We ran DD-PBE0 on HSE06 geometries on fluorine at the oxygen position paired with fluorine at the oxygen position in ferroelectric orthorhombic hafnium(IV) oxide (charge -1, spin 1/2, on the O site with 3 Hf at a mean 2.10 Å and the O site with 4 Hf at a mean 2.18 Å, about C1 symmetry, nucleus: F with 3 Hf at 2.19 to 2.35 Å, 1 F at 2.24 Å and 3 O at 2.40 to 2.47 Å, part of the defect, 5.13 Å from the atom with the most spin) (remark: this charge is never the stable one; the electron may be partly the host's own) and found that its Fermi contact hyperfine constant for ¹⁹F is -0.36 MHz, its anisotropic ¹⁹F hyperfine constant b (A∥ = a + 2b) is -0.73 MHz and its Voronoi spin population of the atom is 0.001 electrons.